First-principles data

## Ti3Sn (111) (Pm-3m), 4.8 Å film
revPBE results
remark: doubtful: it includes the strain energy of another functional's geometry
surface energy: 1.40 J m⁻²

## anti-NiAs-type NbN (10-10), 5.1 Å film
PBE results
surface energy: 2.17 J m⁻²

## BaSb2O6 (11-20) (P-31m), 8.1 Å film
r2SCAN results
surface energy: 1.20 J m⁻²

## GaInSb2 (P3m1), (11-20) surface, 6.8 Å film
SevenNet-l3i5 (machine-learned potential) results
surface energy: 0.30 J m⁻²

## Rb2S3 (100) (Cmc21), 3.7 Å film
PBEsol results
surface energy: 0.27 J m⁻²

## AlN (110) (Fm-3m), 4.3 Å film
PET-MAD-S 1.6 (machine-learned potential) results
surface energy: 3.79 J m⁻²

## ThFe2CSi (100) (Cmcm), 3.9 Å film
MACE-MPA-0 (machine-learned potential) results
surface energy: 1.78 J m⁻²

## CsCl-type CsI (Pm-3m), (110) surface, 9.6 Å film
PBE+D3(BJ) results
remark: doubtful: it includes the strain energy of another functional's geometry
surface energy: 0.20 J m⁻²

## CoRhAl (P3m1), (11-20) surface, 6.7 Å film
revPBE results
remark: doubtful: it includes the strain energy of another functional's geometry
surface energy: 1.70 J m⁻²

## ilmenite-type LiNbO3 (R-3), (0001) surface, 4.7 Å film
CHGNet 0.3.0+D3(BJ) (machine-learned potential) results
surface energy: 0.48 J m⁻²

## tetragonal SrTiO3 (I4/mcm), (100) surface, 8.3 Å film
PBE results
surface energy: 0.94 J m⁻²

## HfTi2NbN4 (010) (C2/m), 6.1 Å film
PET-OMat-S (machine-learned potential) results
surface energy: 2.39 J m⁻²

## HfTiSi2 (010) (Pmc21), 10.2 Å film
PW91 results
remark: doubtful: it includes the strain energy of another functional's geometry
surface energy: 2.37 J m⁻²

## CoPtSi2 (010) (Pmc21), 11.8 Å film
MACE-MPA-0 (machine-learned potential) results
surface energy: 1.89 J m⁻²

## Pt3S2Se4 (010) (Cm), 3.7 Å film
LDA results
surface energy: 0.82 J m⁻²

## delafossite CuInO2 (11-20) (R-3m), 6.7 Å film
PBE results
surface energy: 0.80 J m⁻²